Calculated properties

Within r²SCAN, CuZnTi(PO4)3 (R3c) is found to have a cell volume per atom of 12 Å³/atom.
triclinic CsSn$_{2}$VF$_{8}$ (P$\bar{1}$, no. 2) was studied in r2SCAN+U, where its effective mass m$_{n}$* for electrons 9° away from [1$\bar{1}$$\bar{1}$] equals 34 mₑ and its effective mass m$_{n}$* for electrons 5° away from [1$\bar{1}$1] equals 40 mₑ.
monoclinic Y$_{4}$GeBiTe$_{2}$ (P2/m, no. 10) was studied in r2SCAN+rVV10, where its hyperbolic bandwidth equals 0.00 eV and its mean ε2 over 800–2500 nm (interband only, no Drude term) equals 2.1.
Within r²SCAN, monoclinic Gd$_{8}$Rh$_{5}$C$_{12}$ (C2/m, no. 12) is found to have a G of 58.2 GPa, a Young's modulus of 149 GPa, a negative ratio of transverse to axial strain of 0.28, a mass density of 8.44 g/cc, an incompressibility K of 111 GPa and an elastic anisotropy index Aᵁ of 0.50.
cubic Pb$_{2}$CrTaO$_{6}$ (Fm$\bar{3}$m, no. 225) was studied in HSE, where its magnitude of the largest Cr magnetic moment within atomic spheres equals 2.43 Bohr magnetons.
Within r²SCAN, orthorhombic ScTi$_{4}$N$_{6}$ (Cmcm, no. 63) is found to have a Fermi-level DOS projected onto Sc 3d orbitals (per eV per Sc atom) of 0.067, a Fermi-level DOS projected onto Ti 3d orbitals (per eV per Ti atom) of 0.33 and a Fermi-level DOS projected onto N 2p orbitals (per eV per N atom) of 0.046.
monoclinic Ba$_{4}$AsSBr$_{2}$ (P2/m, no. 10) was studied in r2SCAN+rVV10, where its ε$_{1}$ at 633 nm equals 4.1 and its ε$_{2}$ at 633 nm equals 0.58.
Within HSE, La3InTe2 (Immm) is found to have a calculated band gap with SOC of 0.00 eV.
Within r2SCAN+rVV10, monoclinic Rb$_{3}$TlNp$_{2}$Te$_{6}$ (C2/m, no. 12) is found to have a mean Rb Bader volume of 30.3 Å³, a mean Tl Bader volume of 30.6 Å³, a mean Np Bader volume of 23.4 Å³ and a mean Te Bader volume of 49.5 Å³.
Within r²SCAN, FeCo2 (P-3m1) is found to have a 400–700 nm absorption cross section per volume of a sphere in water in the small-particle limit of 15 μm²/μm³ and a 700–1350 nm absorption cross section per volume of a sphere in water in the small-particle limit of 6.0 μm²/μm³.
Ti2Pd5 (C2/c) was studied in r²SCAN, where its Fermi-level DOS projected onto Ti 3d orbitals (per eV per Ti atom) equals 1.36 and its Fermi-level DOS projected onto Pd 4d orbitals (per eV per Pd atom) equals 0.24.
tetragonal HfNiRhZn (I$\bar{4}$m2, no. 119) was studied in r²SCAN, where its imaginary dielectric function ε$_{2}$ (interband only) at 3 eV equals 17 and its imaginary dielectric function ε$_{2}$ (interband only) at 5 eV equals 12.
triclinic Fe$_{4}$Ti$_{2}$O$_{9}$ (P$\bar{1}$, no. 2) was studied in r2SCAN+U, where its ΔE$_{hull}$ equals 18 meV per atom and its mass density equals 4.91 g/cc.
Within r²SCAN, RbLiGa2H8 (R-3) is found to have a formation energy of -0.2 eV atom⁻¹.
Within r²SCAN, tetragonal Ba$_{3}$GaO$_{5}$ (I4/mcm, no. 140) is found to have a magnetization of 0.075 T and a spin polarization at the Fermi level of -100 %.
Within r2SCAN+rVV10, Pd2Br5Cl (Amm2) is found to have a magnetization of 0.11 T and a spin polarization at the Fermi level of 99 %.
Within r2SCAN + SOC, C16H16N4OS (P-1) is found to have a spin splitting ΔE$_{VB}$ of 0.00 meV, a linear spin-splitting coefficient for holes of 0.00 eV Å, a conduction-band spin splitting Δ$_{c}$ of 0.00 meV and a conduction-band spin-splitting constant α of 0.00 eV Å.
Within r²SCAN, monoclinic Na$_{3}$InV$_{2}$O$_{8}$ (C2/m, no. 12) is found to have a 2p orbital population per O atom (occupied states) of 4.9 and a mean energy of the filled oxygen 2p states measured from the valence band edge of -1.85 eV.
Within r²SCAN, TmPd2Si (Pnma) is found to have a bulk modulus K of 143 GPa.
Within r²SCAN, tetragonal NdAgAs$_{2}$ (P4/nmm, no. 129) is found to have a 5d orbital population per Nd atom (occupied states) of 2.2, a 4d orbital population per Ag atom (occupied states) of 9.8, a centre of gravity of the occupied Ag 4d states with respect to the Fermi energy of -4.64 eV, a 4s orbital population per As atom (occupied states) of 1.6, a centre of gravity of the occupied As 4s states with respect to the Fermi energy of -10.55 eV and a 4p orbital population per As atom (occupied states) of 3.7.
orthorhombic metaboric acid (H$_{3}$B$_{3}$O$_{6}$) was studied in r2SCAN+rVV10, where its H–O nearest-neighbor distance equals 0.98 Å and its B–O nearest-neighbor distance equals 1.36 Å.
monoclinic Ti$_{2}$Pd$_{4}$Au$_{3}$ (C2/m, no. 12) was studied in r²SCAN, where its stiffness coefficient c$_{44}$ equals 92.7 GPa, its stiffness coefficient c$_{55}$ equals 57.2 GPa, its stiffness coefficient c$_{66}$ equals 87.9 GPa, its stiffness coefficient c$_{15}$ equals 14.5 GPa, its stiffness coefficient c$_{25}$ equals 3.0 GPa and its stiffness coefficient c$_{35}$ equals -21.9 GPa.
trigonal Au$_{4}$ZnIn$_{2}$Sn$_{3}$ (P3m1, no. 156) was studied in r²SCAN, where its mean Au Bader volume equals 24.9 Å³, its mean Zn Bader volume equals 16.3 Å³, its mean In Bader volume equals 20.9 Å³ and its mean Sn Bader volume equals 22.9 Å³.
Fe2IrPd (P4/mmm) was studied in r²SCAN, where its reflectance at 450 nm equals 67 %, its reflectance at 550 nm equals 67 %, its reflectance at 633 nm equals 60 % and its reflectance at 650 nm equals 60 %.
Within r²SCAN, Mg6Ni2In (Immm) is found to have a cell volume per atom of 19 Å³/atom.
Lu2SiAt2 (R-3m) was studied in r2SCAN+rVV10 shifted to the HSE06 gap, where its calculated blueshift of the absorption onset from the bandgap equals 0.63 eV, its E$_{onset}$ (direct absorption, α = 10/μm) equals 1.09 eV, its coefficient of direct absorption for 589 nm light equals 38 per μm and its ideal solar conversion efficiency of a 0.5 micron thick PV cell without phonon-assisted absorption equals 6.8 %.
orthorhombic FrMgAlF$_{6}$ (Imma, no. 74) was studied in r²SCAN, where its Al–F nearest-neighbor distance equals 1.79 Å, its Mg–F nearest-neighbor distance equals 1.95 Å and its Fr–F nearest-neighbor distance equals 3.05 Å.
orthorhombic Fe$_{3}$O$_{2}$F$_{2}$ (Pmma, no. 51) was studied in HSE, where its calculated smallest direct gap equals 2.14 eV.
Within HSE, Ba2PdUS6 (C2/m) is found to have a calculated electronic band gap of 1.2 eV.
BaIn6Bi4 (P-6m2) was studied in r2SCAN+rVV10, where its cell volume per atom equals 32 Å³/atom.
Within r²SCAN, orthorhombic Tb$_{2}$OsB$_{6}$ (Pbam, no. 55) is found to have a Fermi-level DOS projected onto Tb 5d orbitals (per eV per Tb atom) of 0.15, a Fermi-level DOS projected onto Os 5d orbitals (per eV per Os atom) of 0.10 and a Fermi-level DOS projected onto B 2p orbitals (per eV per B atom) of 0.030.
tetragonal Ba$_{2}$ThHfO$_{6}$ (I4/m, no. 87) was studied in r²SCAN, where its ab-plane hole mass equals 1.0 mₑ and its effective mass of holes in the c direction equals 2.4 mₑ.